DFT results

compound & symmetry & functional & surface formation energy [J m-2] \\
\hline
orthorhombic GaTeI(010) slab & Pnnm, orthorhombic & r2SCAN+rVV10 & 0.11 \\